[B3LYP-D4/C-PCM] first transition state of HF2⁻-induced aqueous scission of the Si-Si bond in SiH2(SiH3)-SiH3, a silicon cluster model, no further explicit waters, etchant at 1 mol/L, associative path; at this point: Si-F forms: Si–Si distance to the leaving group = 2.515 Å, unsigned wavenumber of the imaginary mode = 334 cm⁻¹, Si-F distance (forming bond) = 1.785 Å, forming bond–leaving group bond angle = 176 degrees
[ωB97M-V//r2SCAN+rVV10] SiHCl3 on the (111) face of fluorinated bixbyite In2O3 with 3.4 bridging F/nm², adsorbed as the whole molecule, 0.56 per square nanometre (remark: not checked against measurements; at best metastable, as a reacted form is lower in r2SCAN+rVV10): E_ads (negative for stable adsorption) = -1.00 eV